Calculated properties

At the PBEsol level, interstitial N at the coincidence interface of Si-terminated NiSi2(111) with O-terminated α-quartz SiO2(0001) (one solute atom per 0.88 nm², matched at 7:4 surface cells, rotated by 19.1°, SiO2 strained by 2.4% and 2.4%) (remark: not checked against measurements; an idealized interface, with no sites tried inside the SiO2; the partner has distorted) shows an E_seg at the most stable site, relative to a bulk NiSi₂ interstitial site (negative = bound) of -2.53 eV.